Computed values

formula & space group & case & method & result \\
\hline
FeB-type TiSi & - & under uniaxial strain of +2% in the [001] direction & DFT (PBE) & mean density of states in a window of roughly ±0.2 eV centred on E_F 0.335 states/eV per atom; strain energy per atom 4.953 meV atom⁻¹; applied uniaxial stress (σ > 0 for tension) 5.149 GPa \\
PbZn2N2 & P2/m & - & r2SCAN meta-GGA & mean density of states in a window of roughly ±0.2 eV centred on E_F 0.175 states/eV per atom \\